Calculated properties

Zn in Al10Ga26N36 / VASP (PBE+U) / log10 of the hole capture coefficient -5.04 cm³/s / radiative electron capture coefficient 0.636 10⁻¹³ cm³/s
Ca dopant in Al₁₅Ga₂₁N₃₆ / HSE06 multiphonon capture (equal parabolas, linear coupling) plus radiative capture / log10 of the hole capture coefficient -6.51 cm³/s
Zn dopant in GaN / HSE06 multiphonon capture (equal parabolas, linear coupling) plus radiative capture / log10 of the hole capture coefficient -5.22 cm³/s
Mg dopant in Al₁₂Ga₂₄N₃₆ / HSE06 multiphonon capture (equal parabolas, linear coupling) plus radiative capture / log10 of the hole capture coefficient -4.20 cm³/s
calcium complexed with oxygen in AlN / HSE06 multiphonon capture (equal parabolas, linear coupling) plus radiative capture / log10 of the hole capture coefficient -7.49 cm³/s